According to r2SCAN, Ni substituting for Si at the coincidence interface of Si-terminated NiSi2(111) with Ti-terminated TiN(111) (Si replaced by an antisite 1.0 Å from the interface, coverage one antisite per 0.88 nm², 7 and 12 surface cells matched, relative rotation 10.9°, TiN strained -2.8% and -2.8%) (remark: not checked against measurements; an idealized interface, with no sites tried inside the TiN) has a segregation energy from a substitutional site in bulk NiSi2 (negative if bound) of 0.72 eV.

According to r2SCAN, C-for-Si substitution at the Σ5 (310)[001] STGB of fluorite NiSi2 (substitutional at the most open Si site, one solute per 0.92 nm²) (remark: not checked against measurements) has a segregation energy from a substitutional site in bulk NiSi2 (negative if bound) of -2.12 eV.